amorphous Si52Mg25P23 oxide by r2SCAN+rVV10 (remark: a learned potential made the glass) -> ρ 2.425 g/cc, modulus of elasticity in tension 63.5 GPa, ⟨CN_cation⟩ 4.14, average bond length d_avg 1.708 angstrom, formation energy per atom -2.82 eV/atom
amorphous Al54K25Si16Sr5 oxide by r2SCAN+rVV10 (remark: a learned potential made the glass) -> ρ 2.588 g/cc, modulus of elasticity in tension 60.8 GPa, ⟨CN_cation⟩ 4.94, average bond length d_avg 2.209 angstrom, formation energy per atom -3.01 eV/atom
a-Co82Hf18 by DFT-r2SCAN (remark: a learned potential made the glass) -> ρ 10.61 g/cc, mean coordination number 12.5, average bond length d_avg 2.621 angstrom, formation energy per atom -0.0542 eV/atom
a-Co33W67 by DFT-r2SCAN (remark: a learned potential made the glass) -> ρ 16.47 g/cc, mean coordination number 12.6, average bond length d_avg 2.757 angstrom, formation energy per atom 0.339 eV/atom